Computed values

Crystal  Symmetry  System  Functional  Remark  Result
CaP(10-10)/orthorhombic CsPbBr3(010) heterojunction  -  -  r²SCAN+rVV10 with HSE06 band edges  this method missed its lab check  conduction-band edge of CaP above that of CsPbBr3 0.05 eV
Ba2BN2F  Pnma  silicon replacing boron (Si_B), under the most favorable growth conditions for the defect  r²SCAN with HSE06 band edges  -  E_form at the VBM (q = +1) 1.25 eV
SrPdAuAl2  P4/nmm  197Au Mössbauer spectrum  DFT-r2SCAN  -  gold quadrupole splitting Δ 0.12 mm/s; EFG tensor eigenvalue Vzz for Au 1.09 ×10²¹ V/m²; gold electric field gradient (EFG) asymmetry parameter 0.00
Ca2PdF6  Cmce  hole carriers  HSE06 with spin–orbit coupling  The holes are so heavy that they may hop rather than move in bands, which the calculation assumes  (S²σ/τ)_max at T = 300 K 1.8 ×10¹⁰ W/(m K² s)